Q: What does RPBE//rev-vdW-DF2 give for the reaction Ru(C6H6)(chd)(g) → Ru(s) + 2 C6H6(g) + H2(g) (chd: 1,3-cyclohexadiene) (remark: this method missed its lab check, putting depositions too far uphill)?
A: The electronic reaction energy is -1.33 eV, the reaction free energy with each gas at 1 bar (200 °C) is -2.86 eV, the reaction free energy with each gas at 1 bar (300 °C) is -3.13 eV and the reaction free energy with each gas at 1 bar (400 °C) is -3.41 eV.

Task: estimate the DFT (r2SCAN) result for interstitial H in amorphous InGaZnO4 of low density (5.53 g/cm³) (charge -1, with H bonded to Ga at 1.54 Å, and 2.50 Å from the nearest O) (remark: a learned potential made the glass; this method's wavenumbers just missed their lab check).
Answer: highest harmonic wavenumber of H 2024 cm-1 and Bader charge of H -0.37 e

Task: estimate the hybrid DFT (HSE06) result for an As interstitial defect in 3C-silicon carbide [F-43m, no. 216] (in the lowest-energy configuration along its migration path) (remark: a rival form or path lies close; not checked against measurements).
Answer: lowest principal value of the elastic dipole (positive if it expands the crystal) (charge +1, Fermi level at the valence band top) 32.8 eV, middle principal value of the elastic dipole (positive if it expands the crystal) (charge +1, Fermi level at the valence band top) 35.8 eV and highest principal value of the elastic dipole (positive if it expands the crystal) (charge +1, Fermi level at the valence band top) 51.0 eV

Task: estimate the r²SCAN+rVV10 result for WCl6/fluorinated m-HfO2(-111) (18.3 F nm⁻²) (coverage 0.76 × 10¹⁴ cm⁻², molecular state) (remark: not checked against measurements; the surface is metastable, as it has a lower form).
Answer: adsorption energy (negative if bound) -0.53 eV